DFT results

NaPb2ScCl8 [P2/m] by r2SCAN+rVV10 shifted to the HSE06 gap → refractive index n for 589 nm light polarised at 33° to the c axis 1.95, n (λ = 589 nm, E at 33° to a) 1.96, b-axis refractive index at 589 nm 1.96
CuAu-type In0.5Ga0.5As by r2SCAN+rVV10 shifted to the HSE06 gap → ordinary refractive index at 589 nm 3.86, refractive index n_c at 589 nm 3.89
Tl4TeCl2 [I-42d] by r2SCAN shifted to the HSE06 gap+SOC → ordinary refractive index at 589 nm 3.87, refractive index n_c at 589 nm 3.45
C13H10BrNO2 [P-1] by r2SCAN+rVV10 shifted to the HSE06 gap → n (λ = 589 nm, E at 8° to a) 1.63, RI at 589 nm (close to the ab-plane normal) 2.04, refractive index at 589 nm nearly normal to the ac plane 2.19
Ca3CuIrO6 [C2/c] by r2SCAN shifted to the HSE06 gap → b-axis refractive index at 589 nm 1.96, refractive index n for 589 nm light polarised at 45° to the c axis 2.25, n (λ = 589 nm, E at 45° to a) 3.06
TlNdMo2O8 [P4/nnc] by r2SCAN shifted to the HSE06 gap → ordinary refractive index at 589 nm 2.14, refractive index n_c at 589 nm 2.18
NaCo2AlF8 [P2/m] by r2SCAN+U shifted to the HSE06 gap → n (λ = 589 nm, E at 15° to a) 1.44, refractive index n for 589 nm light polarised at 16° to the c axis 1.45, b-axis refractive index at 589 nm 1.48
BiAsSe3 [P21/m] by r2SCAN shifted to the HSE06 gap+SOC → n(589 nm) for E ⊥ bc 4.32, b-axis refractive index at 589 nm 5.14, refractive index n_c at 589 nm 5.63
C14H12Cl2N2 [P21/c] by r2SCAN+rVV10 shifted to the HSE06 gap → refractive index along the a axis at 589 nm 1.76, b-axis refractive index at 589 nm 2.09, RI (λ = 589 nm, ⊥ ab plane) 2.38
Ba3AsN [C2/m] by r2SCAN+rVV10 shifted to the HSE06 gap → refractive index n for 589 nm light polarised at 39° to the c axis 3.36, b-axis refractive index at 589 nm 3.69, n (λ = 589 nm, E at 34° to a) 3.97
KNdTe4 [P4/nbm] by r2SCAN+rVV10 shifted to the HSE06 gap → ordinary refractive index at 589 nm 4.67, refractive index n_c at 589 nm 2.67
Sn2H3CPO3Cl2 [P-1] by r2SCAN+rVV10 shifted to the HSE06 gap → n (λ = 589 nm, E at 11° to a) 1.92, refractive index n for 589 nm light polarised at 23° to the c axis 1.97, refractive index n at 16° from [010] (λ = 589 nm) 2.06